DFT results

NbCl4 + F channel of gas-phase NbFCl4 dissociation by B2GP-PLYP-D3(BJ)//ωB97X-D3(BJ) (remark: not checked against measurements) => BDE(0 K) 4.58 eV
Br-covered Re(0001) (1.0 Br atoms per nm² on the terrace), etch step *ReBr + *Br → ReBr2(g) (the Re is an adatom, and takes Br from the terrace), simulation cell with a 1.05 nm² cross-section parallel to the surface by r2SCAN+rVV10 (remark: not checked against measurements; a higher saddle may lie on the way) => reaction barrier 0.79 eV, activation energy of the reverse reaction, measured from the adsorbed products 0.52 eV
SiO2/Si0.75Ge0.25(110) strained to Si, Si dangling bond (backed by three Si, a centre of the Pb family) near the interface, 0.9 Å into the Si0.75Ge0.25 from interface 1, total charge 0, reaction: Si• + H2O → Si-OH + H by DFT (r2SCAN) (remark: one path at one site in one model; the bonds that change differ from those named; the released atom ends up bonded, not free; not checked against measurements) => reverse barrier 0.77 eV
OH-terminated m-HfO2(-111) (terminal OH: 2.3 nm⁻², bridging OH: 2.3 nm⁻²), F atom (bonded to Hf of the surface) of reacted CF2 (split into CHF (with H from the slab, on O) and F (on Hf)), surface coverage 0.76 nm⁻² by r2SCAN on r2SCAN+rVV10 geometries (remark: other products may be lower) => net Bader charge of the fluorine atom in the ground state -0.72 e, atoms-in-molecules (AIM) charge on F with the core vacancy present and its charge counted 0.01 e, Bader electron gain ΔN of the adsorbate in response to core ionization (overestimates the transferred charge) 0.27
one Cl-for-Al substitution 4.7 Å deep in θ-CuAl2(001) with Al termination by r2SCAN+rVV10 on rescaled rev-vdW-DF2 geometries (remark: the same calculation in rev-vdW-DF2 missed its lab check on pure metals) => formation energy of substitutional Cl on the Al site relative to HCl(g) − 1/2 H2(g) and Al(s) 2.06 eV
elementary step ScCl2* → ScCl* + Cl* at the Al/Sc-terminated (111) surface of Al3Sc by r2SCAN+rVV10//rev-vdW-DF2 (remark: the same calculation in rev-vdW-DF2 missed its lab check) => activation energy (E_a) relative to the adsorbed reactant state 0.93 eV
initially clean Si(100)-p(2×2) (asymmetric dimers) with 1.7 HF/nm² added, recoil ejection of F from the surface, 1.18 nm² slab at 0 K, outermost F launched along the outward normal, 1 bond to substrate Si by DFT (r2SCAN) (remark: Bader's method divides the host's own bonds unreliably) => mean Bader charge ⟨q_Si⟩ of its bonding partners before the recoil 0.82 e
quartz (silicon dioxide) (P3_221), (P(Si) + C(O)) complex, charge 0, spin 1/2, about C1 symmetry, nucleus: O with 2 Si at 1.60 to 1.63 Å, 2.85 Å from the atom with the most spin by hybrid DFT (HSE06) => isotropic part of the ¹⁷O hyperfine tensor -1.13 MHz, ¹⁷O anisotropic HFCC A_aniso (A∥ = A_iso + 2A_aniso) -1.52 MHz, oxygen-17 quadrupole coupling constant (QCC) -5.25 MHz, quadrupolar asymmetry parameter η_Q 0.17, atomic spin population (Voronoi partitioning) 0.009 electrons, spin-up minus spin-down p occupation in the atom's PAW sphere 0.006 electrons
gas-phase dissociative ionization e⁻ + CuH(acac) → CuH + acac⁺ (rearranged) + 2 e⁻, acac: acetylacetonato by PBE0-D3(BJ)//ωB97X-D3(BJ) (remark: not checked against measurements) => thermochemical threshold at 0 K 10.99 eV
low-density a-InGaZnO4 (ρ = 4.75 g/cm³), O atom (neighbours Ga at 1.84 Å (which has 4 O), Zn at 1.88 Å (3 O), Ga at 1.98 Å (3 O); 3.1 Å from the defect) at an O vacancy (charge 0; the missing O was bonded to 1 Ga and 2 Zn; nearest metals Ga at 1.5 Å, Zn at 1.7 Å, Zn at 2.8 Å, In at 3.1 Å and Ga at 3.6 Å) by r2SCAN with half a core hole (remark: such values missed their lab check; a learned potential made the glass) => ΔE_onset (O K-edge XAS, relative to the same atom without the defect) -0.97 eV, shift in the center of gravity of the O K-edge absorption relative to the same atom without the defect -0.18 eV
S + Rb system (two neutral atoms in free space), state: lowest found, energy reference: free atoms by scalar-relativistic r2SCAN (remark: not checked against measurements) => pair potential V(r) at r = 1.8 Å 3.975 eV, pair potential V(r) at r = 2 Å 0.544 eV, pair potential V(r) at r = 2.2 Å -1.278 eV, pair potential V(r) at r = 2.4 Å -2.181 eV
gas-phase reaction TaF5 + H2S → TaF4(SH) + HF by ωB97M(2)//PBE0-D3(BJ) (remark: not checked against measurements; the saddle lies below the separated products; the barrier from the reactants' complex may be much higher) => enthalpy of activation at 298 K (one step, relative to separated reactants) 34.9 kJ/mol
H/NiAl(110) with 26.0 H atoms nm⁻² adsorbed on the originally clean surface, removal of one surface atom as AlH3(g), simulation cell with a 0.92 nm² cross-section parallel to the surface by r2SCAN+rVV10 (remark: not checked against measurements; a rebuilt layer, which a real surface needn't reach; an upper bound) => E_removal (easiest site found, any ligands from the surface) 1.68 eV
rhombohedral LN (LiNbO3) (R3c), LiNbO3-type, (01-12)[01-1-1] shear, other stress components relaxed by DFT (r2SCAN) => separation of the lithium–oxygen neighbours most extended by the load when sheared to 14% strain 2.419 angstrom, separation of the lithium–oxygen neighbours most extended by the load when sheared to 15.8% strain 2.553 angstrom, separation of the lithium–oxygen neighbours most extended by the load when sheared to 16.6% strain 2.627 angstrom
N on O's site in amorphous In-Ga-Zn oxide (In:Ga:Zn = 3:2:1), at an O site originally bonded to Ga at 1.85 Å, Ga at 1.88 Å, In at 2.20 Å by HISS (remark: a learned potential made the glass; not checked against measurements, and a related check on crystals missed; a single hole may be bound too weakly; one site in one model) => donor ionization energy (0/+1) 1.52 eV, acceptor level (-1/0) below E_c 0.63 eV, donor level (0/+1) above E_v 1.86 eV, acceptor ionization energy (-1/0) 2.75 eV
breaking of the B-N bond in a cluster model of SiBN, B(OH)2-NHSiH3, on reaction with OH⁻ in the aqueous phase, 1 M etchant, 3 more waters treated explicitly, associative channel by B3LYP-D4/C-PCM (remark: this method missed its lab check) => increase in Gibbs energy at 25 °C across the pair of points setting the barrier in ωB97M-V 62.2 kJ/mol
zinc-blende GaP (F-43m), Cl on P's site by DFT (r2SCAN) => Q_Bader(Cl), q = +2 -0.66 e, Q_Bader(Cl), q = +1 -0.67 e, Q_Bader(Cl), q = 0 -0.70 e, Q_Bader(Cl), q = -1 -0.72 e, Q_Bader(Cl), q = -2 -0.70 e
tetragonal (P42/nmc) HfO2 with Si on 6.25% of the cation sites, clamped to the polar phase's (111) plane at +3% biaxial strain, in its own lowest orientation, one quasi-random Hf30Si2O64 cell by DFT-PBEsol (remark: not checked against measurements; the tetragonal cell is distorted, and is tetragonal only on average) => average ion-clamped dielectric constant ε_∞ 4.98
TiO2 in the rutile structure, (001) film biaxially strained by +2%, space group I-4, indexed on the ideal rutile cell with a ≤ b by r2SCAN+rVV10 (remark: this method missed its lab check; its symmetry isn't settled; r2SCAN+rVV10 missed a lab check of how strain shifts anatase's soft mode; undoped rutile TiO2 comes out much too soft) => wavenumber of the soft transverse optical phonon polarised along a 107 cm⁻¹, soft-mode wavenumber along b 107 cm⁻¹, ω_soft (E ∥ c) 126 cm⁻¹, soft-mode share of the a-axis lattice permittivity 0.39, fractional soft-mode contribution to ε_ion along b 0.39, soft-mode fraction of the ionic dielectric constant along c 0.97
[CoF4(H2O)2]⁻ + F⁻ = [CoF5(H2O)]²⁻ + H2O (aqueous) by r2SCAN-D4/SMD//B3LYP-D4 with 12 explicit outer waters (remark: the same calculation in ωB97M-V/SMD missed its lab check; the method's mean absolute error on like measurements is 1.9 log units; a species may have a lower form) => log10 K_assoc at T = 25 °C -2.9
transition state of the gas-phase ligand metathesis of SnCl4 with Al(C2H5)3 yielding Sn(C2H5)Cl3 and Al(C2H5)2Cl, S = 0 pathway by ωB97X-D3(BJ) => unsigned imaginary frequency ν_i 68 cm⁻¹, Hirshfeld group charge Q of the atoms originating from the first reactant 0.17 e
surface reaction CpAl(N(CH3)2)2(ads) → Al(N(CH3)2)2(ads) + Cp(ads) on Al/Co-terminated CoAl(110) by RPBE//rev-vdW-DF2 (remark: the program warned about an electronic state) => activation energy (E_a) relative to the adsorbed reactant state 0.13 eV
an isolated pair of neutral Na and Cu atoms, lowest electronic state found, relative to the separate atoms by scalar-relativistic ωB97M-V (remark: not checked against measurements) => pair potential V(r) at r = 0.45 Å 854.5 eV, pair potential V(r) at r = 0.5 Å 625.8 eV, pair potential V(r) at r = 0.6 Å 357.8 eV, pair potential V(r) at r = 0.7 Å 217.5 eV, pair potential V(r) at r = 0.8 Å 134.8 eV, pair potential V(r) at r = 0.9 Å 81.92 eV
the reaction cyclo[CH2CH2CH2CH2CH2CH2CH2CH]* → cyclo[CH2CH2CH2CH2CH2CH2CHCH]* + H* on Rh(111) by harmonic transition-state theory on r2SCAN+rVV10//rev-vdW-DF2 (remark: the same calculation in rev-vdW-DF2 missed its lab check on barriers; the slab's lower magnetic state isn't used) => log10 k_fwd (s⁻¹) at 200 °C 9.4, log10 k_fwd (s⁻¹) at 300 °C 10.1, log10 k_fwd (s⁻¹) at 400 °C 10.6, log10 of the site-normalized backward rate constant in s⁻¹ at unit coverages, 300 °C 4.0
zinc-blende GaAs (F-43m), Ta on Ga's site by DD-RSH-CAM => nearest-neighbour Ta–As distance, charge state +2 2.48 angstrom, Ta off-site displacement, q = +2 0.11 angstrom, nearest-neighbour Ta–As distance, charge state +1 2.50 angstrom, Ta off-site displacement, q = +1 0.10 angstrom, nearest-neighbour Ta–As distance, charge state 0 2.50 angstrom, Ta off-site displacement, q = 0 0.05 angstrom
bixbyite indium(III) oxide, point defect Ru(In), charge +2, spin 3/2, on the In site with 6 O at a mean 2.18 Å, about S6 symmetry, nucleus: O with 4 In at 2.10 to 2.26 Å, 4.04 Å from the atom with the most spin, mean of 6 alike by hybrid DFT (HSE06) => ¹⁷O HFC principal value A_ii (lowest in magnitude) -0.81 MHz, oxygen-17 hyperfine interaction tensor eigenvalue with the middle absolute value -1.85 MHz, ¹⁷O A-tensor eigenvalue of largest magnitude -3.33 MHz, core-polarisation term of the isotropic ¹⁷O HFCC 0.93 MHz
HfF4 (100) surface, reaction Hf* + CO(g) → Hf(CO)* at a top Hf atom (originally bonded to 6 F), simulation cell with a 1.52 nm² cross-section parallel to the surface by rev-vdW-DF2//r2SCAN+rVV10 (remark: not checked against measurements) => reaction energy for uptake of the ligand -0.40 eV
organosilicate glass (SiCOH) with two methyl groups to three Si (modelled as Si27C18O45H54), one NO molecule, at one cell's lowest site, centred 2.71 Å from the nearest atom of the undisturbed glass, closest contact O to H 2.61 Å, at rest by r2SCAN+rVV10 (remark: the glass is a bond-switching model; the search can miss sites where the gas takes an electron or reacts) => maximum guest harmonic frequency in the frozen-host approximation 1980 cm⁻¹, guest harm. vib. freq. (2nd highest, glass fixed) 130 cm⁻¹, 3rd highest harmonic normal-mode frequency of the gas species with the glass network fixed 110 cm⁻¹, rigid-host harmonic frequency ω of guest mode 4 (in descending order of frequency) 80 cm⁻¹, rigid-host harmonic frequency ω of guest mode 5 (in descending order of frequency) 70 cm⁻¹, rigid-host harmonic frequency ω of guest mode 6 (in descending order of frequency) 70 cm⁻¹
the aqueous cleavage of the Ti-O bond of Ti(OH)3-OSi(OH)3 (a cluster model of a silicate of Ti) by OH⁻, 3 further explicit waters, etchant at 1 mol/L, hydrolysis by ωB97M-V/SMD//B3LYP-D4 (remark: this method missed its lab check; the vibrations don't confirm a saddle; includes the metal's uptake of water; the metal may hold too few waters; forms with a further bridge, which can be much lower, were left out) => transition-state electronic energy for Ti–O bond cleavage relative to separated reactants -108.6 kJ/mol
gas-phase ion-pair formation e⁻ + BH2(NEt2) → BH2⁻ + NEt2⁺ (rearranged) + e⁻ by r2SCAN-D4//ωB97X-D3(BJ) (remark: not checked against measurements; a ground state's spin is unsure) => thermochemical threshold at 0 K 10.02 eV
gas-phase dissociation GaH3(thf) → GaH2(thf) + H, thf: tetrahydrofuran by r2SCAN-D4//ωB97X-D3(BJ) (remark: not checked against measurements) => BDE(0 K) 3.43 eV
substrate-free 1L 2H-MoS2 with one B adatom by hybrid DFT (HSE06) (remark: the same atoms are lower as another defect; a charge is only barely stable; such values missed their lab check) => acceptor ionization energy (-1/0) 2.15 eV, acceptor level (-1/0) below E_c 0.07 eV, absolute (0/-1) transition level (vacuum level = 0) -4.23 eV